First-principles data

| compound | system | functional | remark | result |
|---|---|---|---|---|
| unsupported 8-cation-layer (010) slab cleaved from ferroelectric o-Hf₀.₅Zr₀.₅O₂ (Pca21) | bare faces, alternately stacked Hf and Zr planes, polar direction parallel to c | PBEsol on r²SCAN+rVV10 geometries | not checked against measurements | surface energy (mean of both faces) 1.80 J/m2; energy relative to the bulk monoclinic (P21/c) phase 429.3 meV per cation; energy of the crystal that it was cut from relative to the bulk monoclinic (P21/c) phase 55.2 meV per cation; magnitude of the difference between its faces' vacuum levels 0.00 eV |
| a free-standing (111) film of 8 cation layers cut from polar orthorhombic (Pca21) ZrO2 | polar axis c, with 4 H2O taken up on each face and 1 × (H⁺ taken off on the positive face and H⁺ added on the negative face) per 46 Å² cell | r²SCAN on r²SCAN+rVV10 geometries | not checked against measurements | surface energy (mean of both faces, relative to the crystal and free H2O at 0 K) -0.34 J/m2; energy relative to the bulk monoclinic (P21/c) phase and free H2O at 0 K -10.4 meV per cation; energy of the crystal that it was cut from relative to the bulk monoclinic (P21/c) phase 50.0 meV per cation; energy change from the bare film (per cell, taking up H2O, negative if favorable) -10.110 eV |
| a free-standing (-101) film of 8 cation layers cut from monoclinic (P21/c) HfO2 | with 1 × (O replaced by 2 F) on each face per 35 Å² cell | r²SCAN on r²SCAN+rVV10 geometries | not checked against measurements | surface energy (mean of both faces, relative to the crystal and free HF and H2O at 0 K) 0.28 J/m2; energy relative to the bulk monoclinic (P21/c) phase and free HF and H2O at 0 K 75.8 meV per cation; energy change from the bare film (per O replaced by 2 F, taking up HF and giving off H2O, negative if favorable) -2.892 eV; magnitude of the difference between its faces' vacuum levels 0.00 eV |